Computed values

Calculations on GaPOSeS2 (space group P1) with HSE (remark: doubtful: it includes the strain energy of another functional's geometry) yield a mixing energy relative to GaPOS3 and GaPOSe3 in the P1 structure of 1.854 meV/atom.